Calculated properties

- shorted parallel-plate capacitor made of (0001)-oriented WZ AlN and (111)-oriented, titanium-terminated TiN electrodes, 8 cation planes thick, rock-salt TiN strained to fit the film, abrupt single-domain model, with 2/3 N added for each outermost cation at its top interface, at the top electrode: PBEsol with a finer k-mesh on r2SCAN+rVV10 geometries (remark: the same calculation in r2SCAN+rVV10 missed its lab check; an electrode reconstructed; includes any change in the interface's bonding) n-type SBH difference between polarization states (away from minus toward the electrode) 0.12 eV
- reaction Ti(CH3)2(Cp)* → Ti(CH3)2* + (Cp)* on Si-terminated TiSi(210) (axes b < c < a): harmonic transition-state theory on optB88-vdW//rev-vdW-DF2 (remark: the same calculation in rev-vdW-DF2 missed its lab check on barriers; DFT didn't follow the whole path) log10 of the forward rate constant in s⁻¹ at 200 °C 2.0, log10 of the forward rate constant in s⁻¹ at 300 °C 4.1, log10 of the forward rate constant in s⁻¹ at 400 °C 5.7, log10 of the reverse rate constant in s⁻¹ at 300 °C, per site at unit coverages 6.8
- the reaction SiCl* → Cl* + Si* on Si-terminated tetragonal WSi2(112) precovered with 14.5 Si per nm², 1.24 nm² cell: harmonic transition-state theory on optB88-vdW//rev-vdW-DF2 (remark: the same calculation in rev-vdW-DF2 missed its lab check on clean surfaces' barriers; the surface itself rearranges; the layer rearranges into a lower form than its reference; the search may have missed a lower arrangement of the layer) log10 of the forward rate constant in s⁻¹ at 200 °C 2.0, log10 of the forward rate constant in s⁻¹ at 300 °C 3.8, log10 of the forward rate constant in s⁻¹ at 400 °C 5.1
- RuH2(PF3)4 adsorbate on the Al termination of RuAl(100) with an existing CH3 adlayer (2.5 CH3 nm⁻²), 1.61 nm² surface supercell: r2SCAN+rVV10//rev-vdW-DF2 (remark: the same calculation in rev-vdW-DF2 missed its lab check on clean surfaces; an adsorbed state may be short-lived) ΔE_ads (negative for stable adsorption) -0.90 eV
- amorphous gallium zinc oxide with an atomic Ga:Zn ratio of 1:2, Zn atom (bonded to 4 O; 3.97 Å from the defect) at an O vacancy holding two H (charge +2; as one H on metal and a hydroxyl; the missing O was bonded to 4 Zn; nearest metals Zn at 1.8 Å, Zn at 1.9 Å, Zn at 2.1 Å, Zn at 2.4 Å and Zn at 3.4 Å): HSE06 on r2SCAN geometries (remark: such values missed their lab check; a learned potential made the glass) ⁶⁷Zn quadrupolar coupling constant C_Q 35.3 MHz
- alpha-GeSe, interstitial Pd atom, μi = μi(pure element) for every species: r2SCAN+rVV10 with HSE06 band edges (remark: a lower state may be missing; not checked against measurements) formation energy with the Fermi level at midgap 0.44 eV, thermodynamically stable charge state at EF = E_VBM + Eg/2 0.00 e
- Ir(100): cyclo[C(CH2CH2)CHCHCHCH]* → cyclo[C(CH2CH)CHCHCHCH]* + H*: r2SCAN+rVV10//rev-vdW-DF2 (remark: not checked against measurements) reaction energy with each species adsorbed separately -0.61 eV
- amorphous SiO2 with a surface OH density of 4.1 nm⁻², band of the bend of OH bonded to Si (mixed with the Si-O stretch of OH bonded to Si; motion of the slab's own bonds; the 2nd highest in wavenumber of 3 such; one mode per cell) at the reacting site before the step O-H* + O-Si(nPr)Cl2* → (O)2Si(nPr)Cl* + HCl (earlier: Si(nPr)Cl3 binds at O-H and loses Cl as HCl), 1.5 nm² supercell: r2SCAN+rVV10 (remark: such values missed their lab check in r2SCAN+rVV10; one small patch, and a learned potential made the glass) wave number (harmonic) 973 cm⁻¹